When Ga11AlSi36C36N12 (space group Cm) is calculated with HSE06, the calculated E$_{g}$ is 3.6 eV.
We ran r2SCANh on ScBi$_{3}$O$_{6}$ (space group No. 148) (NM calculation) and found that its calculated E$_{g}$ is 3.5 eV.
We ran r2SCAN+rVV10 on the (100) AuSbTe surface (space group No. 12) (remark: on (100), nearest to Sb and Te) and found that its activation energy for H$_{2}$ dissociation from the gas phase (this run's DFT functional) is 1.52 eV, its dissociation barrier of adsorbed H$_{2}$ with the functional used in this calculation is 1.59 eV and its E$_{TS}$ for H$_{2}$ dissociation with this run's functional is 1.52 eV.
When the (103) SnPb$_{3}$Ni$_{4}$ surface (space group No. 59) (NM calculation) is calculated with r²SCAN, the electron work function is 4.3 eV.